Within PBE0-D3(BJ), the gas-phase reaction RuI4 → RuI3 + I is found to have an initial-state Ru-I bond length for the ligand that is lost of 2.485 angstrom, a sum of Wiberg-Mayer bond orders to the leaving ligand of 0.97, an inverse compliance constant of the breaking bond of 207 N/m, a total Bader charge of the departing ligand in the reactant complex of -0.12 e and an electronic dissociation energy to frozen fragments of 244 kJ/mol.